Simulation summary

DD-RSH-CAM run on MgZn7Se8 [F-43m], Sb on Zn's site, an ordered alloy, on the 4b site with 4 Se neighbours at a mean 2.47 Å finished: distance from the Sb atom to its nearest neighbour, Se (charge +3) = 2.52 Å, displacement of the Sb atom from the lattice site (charge +3) = 0.02 Å, distance from the Sb atom to its nearest neighbour, Se (charge +2) = 2.64 Å, displacement of the Sb atom from the lattice site (charge +2) = 0.00 Å, distance from the Sb atom to its nearest neighbour, Se (charge +1) = 2.68 Å, displacement of the Sb atom from the lattice site (charge +1) = 0.16 Å
transition-state theory with Eckart tunneling on ωB97M-V//ωB97X-D3(BJ) run on reaction of IrHF5 with H2 to form IrH2F4 and HF in the gas phase (remark: this method missed its lab check on rates; one step's saddle wasn't found in DFT; needs a change of spin, so may be far slower; a far lower saddle may exist; a path in another spin may be far faster; strong spin-orbit coupling is left out) finished: log10 of the reaction probability per collision (100 °C, doublet path, high-pressure limit) = -22.5, log10 of the reaction probability per collision (200 °C, doublet path, high-pressure limit) = -18.6, log10 of the reaction probability per collision (300 °C, doublet path, high-pressure limit) = -15.9, log10 of the reaction probability per collision (400 °C, doublet path, high-pressure limit) = -13.9
RPBE//rev-vdW-DF2 run on SiH3SiHSiH3* → SiH3SiH* + SiH3* step on the ScSi(010) slab with Sc and Si in its terminating layer (bulk axis order c < a < b) (remark: not checked against measurements) finished: reaction energy (each species adsorbed separately) = -0.51 eV
r²SCAN+rVV10 run on SiH3(NMe2) adsorbed on hydroxylated MgO(111), with 13.1 bridging OH per nm², coverage 1.09 per nm², intact finished: deformation energy of the surface = 0.01 eV, deformation energy of the adsorbate = 0.00 eV, interaction energy of the deformed adsorbate and surface = -0.47 eV, nonlocal dispersion term of the adsorption energy = -0.28 eV
r²SCAN+rVV10//rev-vdW-DF2 run on reaction Si3H8* → SiH3SiHSiH3* + H* on Si-terminated PtSi(011) (axes b < a < c) precovered with 3.8 CH3 per nm², 1.58 nm² cell (remark: not checked against measurements) finished: reaction energy (each species adsorbed separately) = -1.62 eV
r²SCAN on HSE06 geometries run on cubic BN [No. 216], Mg-on-B substitution, charge 0, spin 1/2, about C3v symmetry, nucleus: N with 3 B at 1.50 to 1.51 Å and 1 Mg at 1.82 Å, 3.02 Å from the atom with the most spin, mean of 3 alike finished: quadrupole coupling eQVzz/h of ¹⁴N = -3.27 MHz, net spin on the atom (in its Voronoi cell) = 0.032 electrons
harmonic transition-state theory on rev-vdW-DF2 run on reaction MoO2(acac)2* + O* → MoO2(acac)* + CH3C(O)2CHC(CH3)O* on Mo(321) precovered with 7.8 O per nm², 1.67 nm² cell, acac: acetylacetonate (remark: this method missed its lab check on clean surfaces' barriers; the layer rearranges into a higher form than its reference, and a lower one may exist; only an estimate, as no saddle converged; may be too fast, as any rise to the separated fragments isn't counted) finished: log10 of the forward rate constant in s⁻¹ (200 °C, per site at unit coverages) = -18.5, log10 of the forward rate constant in s⁻¹ (300 °C, per site at unit coverages) = -13.4, log10 of the forward rate constant in s⁻¹ (400 °C, per site at unit coverages) = -9.9
r²SCAN on r²SCAN+rVV10 geometries run on bare Cu2O(111), C atom (in C13H17HfO; bonded to 3 C and Hf; one of 2 alike) of reacted Hf(MeCp)2Me(OMe) (split into C13H17HfO (on O) and CH3 (on Cu)), coverage 0.81 per nm² (remark: another termination may be more stable; the surface is metastable, as it has a lower form; includes a rearrangement of the slab; other products may be lower; less sure, as electrons probably drifted into a level that the hole pulls down) finished: Bader charge of C (with the core hole, counting its charge) = -1.25 e, adsorbate's gain of Bader electrons with the core hole (which overstates the charge transfer) = 0.18
r²SCAN+rVV10 run on otherwise clean InP(111)A-2x2, reaction AsH3(g) + Cl* → AsH2* + HCl(g) (exchange with a surface group; the molecule's H atom bonds to the surface group's Cl atom, and the rest of the molecule stays on the surface) at a surface In atom, a neighbouring P bears H, 1.80 nm² cell (remark: the saddle may be that of another motion) finished: Bader charge of the reacting In atom at the transition state = 0.94 e, Bader charge of the reacting Cl atom at the transition state = -0.34 e, Bader charge of the reacting As atom at the transition state = 0.17 e, Bader charge of the reacting H atom at the transition state = 0.34 e
r²SCAN on HSE06 geometries run on C-type Y2O3, pair made of an O self-interstitial and a Ge-on-Y substitution, charge +2, spin 1/2, on the Y site with 6 O at a mean 2.28 Å, about C1 symmetry finished: net spin on all the Ge atoms = 0.00 electrons, net spin on all the O atoms = 1.03 electrons, net spin on all the Y atoms = -0.02 electrons
r²SCAN ΔSCF on r²SCAN+rVV10 geometries run on Ru(0001), with a quarter layer of O in hcp hollows (2×2), Br atom (bonded to Ti) of intact adsorbed TiBr4, coverage 0.99 per nm² (remark: its lab check passed, but had no case like this; partly dissociated, with a bond stretched by over 18%; at best metastable, as a reacted form is lower; a bond of the surface opens) finished: core-level Br 3d5/2 binding energy (from the Fermi level, calibrated to one measured line) = 68.28 eV
r²SCAN with HSE06 band edges run on tausonite (SrTiO3), Cd-on-Ti substitution, in the growth that favours it most, with chemical potentials relative to the elements of -1.42 eV for Cd and -8.87 eV for Ti (remark: not checked against measurements) finished: formation energy with Fermi level at valence band top (charge 0) = 3.23 eV, formation energy with Fermi level at valence band top (charge -1) = 4.02 eV, formation energy with Fermi level at valence band top (charge -2) = 4.68 eV, formation energy with Fermi level in mid gap = 1.35 eV
r²SCAN+rVV10 run on GaAs (001) (beta2(2x4) reconstruction, otherwise clean), reaction AsH3(g) + Cl* → AsH2* + HCl(g) (exchange with a surface group; the molecule's H atom bonds to the surface group's Cl atom, and the rest of the molecule stays on the surface) at a surface Ga atom at the trench's edge, a neighbouring As bears H, 2.55 nm² cell (remark: not checked against measurements) finished: activation barrier (from the adsorbed state) = 1.90 eV, transition-state energy (relative to the separated reactants) = 1.16 eV, reverse barrier (from the adsorbed products) = 1.08 eV
HISS run on hexagonal La2O3, vanadium-on-La substitution, net spin 1 μB at charge +1 and 2 μB at charge 0 (remark: the host also self-traps holes; such barriers missed their lab check, and real ones can be far lower) finished: Marcus capture barrier (hole capture at charge 0) = 0.42 eV
PBEsol ΔSCF on r²SCAN+rVV10 geometries run on surface-hydroxylated m-ZrO2(-111) (4.5 OH_br/nm²), C atom (bonded to 3 H and Al; C-Al 1.99 Å) of intact adsorbed AlMe2Cl, coverage 0.75 per nm² (remark: its lab check passed, but had no case like this; partly dissociated, with a bond stretched by over 18%; a bond of the surface opens) finished: core-level C 1s binding energy (from the vacuum level of the adsorbate-free surface, calibrated to one measured line) = 288.10 eV
ωB97M-V//ωB97X-D3(BJ) run on the gas-phase ligand exchange Hf(N(CH3)2)4 + SiH2Cl2 → Hf(N(CH3)2)3Cl + SiH2ClN(CH3)2 finished: Eckart tunneling factor at the highest transition state (100 °C) = 1, Eckart tunneling factor at the highest transition state (200 °C) = 1, Eckart tunneling factor at the highest transition state (300 °C) = 1, Eckart tunneling factor at the highest transition state (400 °C) = 1
r2SCAN meta-GGA run on In2O3:Tl (Ia-3, [Tl] = 4.8×10²⁰ cm⁻³, 1.56% of In sites), periodic array of neutral dopants, site beside 6 O, at the undoped r2SCAN lattice, site symmetry 2, no spin-orbit coupling (remark: not checked against measurements; another form is close in energy, and other methods may prefer it) finished: shift of the valence band edge on doping (aligned at the host's cores) = 0.004 eV, spectral weight kept by the valence band edge = 99 %, share of the valence band edge on Tl = 1.0 %, shift of the conduction band edge on doping (aligned at the host's cores) = -0.036 eV, spectral weight kept by the conduction band edge = 99 %, share of the conduction band edge on Tl = 2.0 %
HSE06 on r²SCAN geometries run on In-Zn-O in the amorphous phase (In:Zn at. ratio 2:1), Zn atom (bonded to 5 O; 3.32 Å from the defect) at interstitial H (charge -1; as a hydroxyl; nearest metals In at 2.2 Å, In at 2.5 Å, Zn at 2.5 Å, In at 2.9 Å and Zn at 3.2 Å) (remark: such values missed their lab check; a learned potential made the glass; it may ionize in a larger cell; metals trap two of the electrons, and in HSE06 such forms are almost never as stable as charge +1) finished: quadrupole coupling C_Q of ⁶⁷Zn = -17.6 MHz
RPBE//rev-vdW-DF2 run on surface reaction in which Ir(chd)* and O* give Ir(cyclo[CH2CHCHCHCHCH])* and OH* on an Ir(100) slab, chd: 1,3-cyclohexadiene finished: activation barrier from the separately adsorbed reactants = 1.07 eV
PBEsol on r²SCAN geometries run on Nb2N [P-31m], dissolved Pd, rich limits set by the pure elements or spontaneous vacancies, ignoring other compounds (remark: the same calculation in r2SCAN missed its lab check) finished: equilibrium activation energy of diffusion by Nb vacancies, from its most stable site (Nb-rich) = 6.02 eV, equilibrium activation energy of diffusion by Nb vacancies, from its most stable site (N-rich) = 4.41 eV
transition-state theory on PBEsol run on C adatom on Al(100) (remark: the same calculation in r2SCAN+rVV10 missed its lab check on barriers; the prefactor is assumed, and may be tenfold off) finished: rate per path of hopping in the easiest direction (25 °C) = 0.96 s⁻¹, rate per path of hopping in the easiest direction (100 °C) = 450 s⁻¹, rate per path of hopping in the easiest direction (250 °C) = 540000 s⁻¹, rate per path of hopping in the easiest direction (400 °C) = 3e+07 s⁻¹
r²SCAN with half a core hole run on In-Ga-O in the amorphous phase (In:Ga at. ratio 2:1), O atom (of a hydroxyl; neighbours Ga at 1.92 Å (which has 4 O), Ga at 2.17 Å (5 O), In at 2.37 Å (6 O); H at 0.994 Å; 0.99 Å from the defect) at interstitial H (charge +1; as a hydroxyl; nearest metals Ga at 2.2 Å, Ga at 2.5 Å, In at 2.7 Å, In at 2.8 Å and Ga at 2.8 Å) (remark: such values missed their lab check; a learned potential made the glass) finished: shift of the onset of the O K-edge absorption (relative to the same atom without the defect) = 1.76 eV, shift of the centroid of the O K-edge absorption (relative to the same atom without the defect) = 1.09 eV
r²SCAN-D4//ωB97X-D3(BJ) run on gaseous CoCp(thf), name: (cyclopentadienyl)(tetrahydrofuran)cobalt (remark: not checked against measurements) finished: vertical ionization energy = 5.66 eV, adiabatic ionization energy = 5.55 eV
harmonic transition-state theory on r²SCAN+rVV10//rev-vdW-DF2 run on *CH2NCH2 → *CH2NCH + *H on Ni2Al3(10-11) (Al-terminated) (remark: the same calculation in rev-vdW-DF2 missed its lab check on barriers) finished: log10 of the forward rate constant in s⁻¹ (200 °C) = 6.4, log10 of the forward rate constant in s⁻¹ (300 °C) = 7.6, log10 of the forward rate constant in s⁻¹ (400 °C) = 8.4, log10 of the backward rate constant in s⁻¹ (300 °C, per site at unit coverages) = 7.2
PBEsol on HSE06 geometries run on HfZrO4 [No. 7], pair made of a Zr monovacancy and a W-on-Hf substitution, polar orthorhombic phase, Hf and Zr in alternate (001) planes, charge -3, spin 1/2, about C1 symmetry, nucleus: Hf with 7 O at 1.98 to 2.36 Å, 3.74 Å from the atom with the most spin finished: net spin on the atom (in its Voronoi cell) = 0.004 electrons
r2SCAN meta-GGA run on F-covered AlN(0001), θ = 0.75 per top Al atom, recoil ejection of AlF from the surface, kick along the outward normal to the group AlF as a whole with ligands that it shared with its neighbours, which has 3 Al-N, 1 Al-F and 1 F-Al bonds to the surface and whose Al lies 1.69 Å below the highest atom, 1.00 nm² cell at 0 K finished: mean Bader charge of the Al bonded to it (before the kick) = 2.43 e, mean Bader charge of the F bonded to it (before the kick) = -0.90 e, mean Bader charge of the N bonded to it (before the kick) = -2.36 e
r²SCAN+rVV10//rev-vdW-DF2 run on Ru(acac)2(CO)2 adsorbed on Al-terminated RuAl(100) precovered with 4.3 C2H5 per nm², 1.61 nm² cell, acac: acetylacetonate (remark: the same calculation in rev-vdW-DF2 missed its lab check on clean surfaces) finished: adsorption energy (negative if bound) = -1.76 eV
r2SCAN meta-GGA run on amorphous Ga-Zn oxide (Ga:Zn = 1:2), Ga atom (bonded to 4 O; 3.57 Å from the defect) at an O vacancy with one H 4.0 Å away (charge -1; as H on metal; the missing O was bonded to 1 Ga and 2 Zn; the metals nearest to the vacant site are Zn at 1.4 Å, Zn at 1.7 Å, Ga at 2.1 Å, Ga at 3.1 Å and Zn at 3.2 Å) (remark: not checked against measurements; a learned potential made the glass; metals trap two of the electrons, and in HSE06 such forms are almost never as stable as charge +1; without the cell's charged background, about 0.2 eV higher per unit of positive charge; with the core hole its sign may differ) finished: initial-state Ga 1s binding-energy shift (relative to its element's mean in the defect-free film) = 0.03 eV, initial-state Ga 1s binding-energy shift (relative to the same atom without the defect) = 0.04 eV
HSE06 on r²SCAN geometries run on In-Ga-O in the amorphous phase (In:Ga at. ratio 1:2), Ga atom (bonded to 5 O; 2.66 Å from the defect) at an O vacancy holding one H (charge +1; as H on metal; the missing O was bonded to 2 Ga; nearest metals Ga at 1.8 Å, Ga at 2.0 Å, Ga at 2.7 Å, In at 3.3 Å and In at 3.6 Å) (remark: such values missed their lab check; a learned potential made the glass) finished: quadrupole coupling C_Q of ⁷¹Ga = 16.9 MHz
r²SCAN+rVV10 run on bare w-ZnO(10-10), C atom (in C5H7O2; bonded to 3 H and C; one of 2 alike) of reacted acetylacetone (enol) (split into C5H7O2 (on Zn) and H (on O)), coverage 0.75 per nm² (remark: other products may be lower) finished: shortest bond length C-H = 1.09 Å, longest bond length C-H = 1.10 Å, bond length C-C = 1.49 Å, height above the adsorbate-free surface's top heavy atom = 3.0 Å
harmonic transition-state theory on RPBE//rev-vdW-DF2 run on Al(C2H5)3* → Al(C2H5)2* + C2H5* on Al-terminated Al3Ta(110) with 5.0 C2H5 nm⁻² preadsorbed, 1.4 nm² cell (remark: the layer rearranges into a higher form than its reference, and a lower one may exist; no saddle, and the path may rise further; may be too fast, as any rise to the separated fragments isn't counted) finished: log10 of the reaction probability per collision from the gas (300 °C, if the layer doesn't block it) = -48.1
harmonic transition-state theory on optB88-vdW//rev-vdW-DF2 run on reaction Rh(acac)(CO)2* → Rh(CO)2* + acac* on Rh(111) precovered with 6.4 CH3 per nm², 1.57 nm² cell, acac: acetylacetonate (remark: the same calculation in rev-vdW-DF2 missed its lab check on clean surfaces' barriers; DFT didn't follow the whole path; may be too fast, as any rise to the separated fragments isn't counted) finished: log10 of the forward rate constant in s⁻¹ (200 °C) = -19.6, log10 of the forward rate constant in s⁻¹ (300 °C) = -14.2, log10 of the forward rate constant in s⁻¹ (400 °C) = -10.4